Simulation summary

ordered CuGaSe1.5Te0.5 in C2, +3.6% shear strain between [100] and [010]; PBEsol (remark: doubtful: the gap is so narrow that the bands may be crossed or inverted); calculated lowest direct band-gap energy E_dir: 0.095 eV
theta-MnN; PBEsol; electronic DOS in a window of about ±0.4 eV centered on the Fermi energy: 0.539 states/eV per atom; maximum spin magnetic moment on a single atom: 2.767 μB [experimental value: MnN (θ, tetragonally distorted rocksalt, I4/mmm): ordered moment 3.3 μB (for Mn, 298 K, neutron powder diffraction)]
VNbC2 in P-6m2, on the lattice of TaNbC2; MACE-MPA-0 (machine-learned potential); min. optical phonon freq. at Γ (imag. as negative): 144.6 1/cm
Ba2H2O2ClBr in P3m1; r2SCAN; formation energy per atom: -2.29 eV/atom
Al4N3P in Pm, -1.5% biaxial strain in the (001) plane; PBEsol; E(ε) − E(0): 5.079 meV/atom; mean biaxial stress (tension positive): -4.396 GPa
Al2SiSe in I-42d; revTPSS; calculated lowest direct band-gap energy E_dir: 1.369 eV
ordered Hf0.5Ti0.5Nb4 in Cmmm, +1.5% biaxial strain in the (010) plane; PBEsol; electronic DOS in a window of about ±0.2 eV centered on the Fermi energy: 1.535 states/eV per atom; mean biaxial stress (tension positive): 1.461 GPa
ordered ZnSn0.5Ge0.5P2 in I-4, +3.6% shear strain between [100] and [001]; PBEsol (remark: without LO-TO splitting); highest-frequency Γ mode without LO–TO splitting: 368 1/cm